Calculated properties

Task: estimate the r2SCAN result for substitutional La at the Ta site in an amorphous SiO$_2$ stack between TaN(001) electrodes with 4.0 extra O/nm² (in the interfacial atomic layer of the electrode at interface 1, 5 N and 1 O nearest neighbours, areal density 8.0×10¹³ cm⁻²) (remark: one site in one model; includes another atom's leaving its site; not checked against measurements).
Answer: formation energy at the electrode's Fermi level (against double hcp La and bcc Ta) -2.69 eV

Q: What does PBEsol give for substitutional Al_Hf in the TiN(001)-electrode/a-HfO$_2$/TiN(001)-electrode stack (interface 1, a-HfO$_2$ side, 3.2 Å from the electrode's outermost atomic plane, N_1O_5-coordinated site, 8.6×10¹³/cm²) (remark: one site in one model; the defect moves or rebonds away from this site; includes a wider rearrangement of the stack; not checked against measurements)?
A: The formation energy at the electrode's Fermi level, against fcc Al and hcp Hf is 1.36 eV.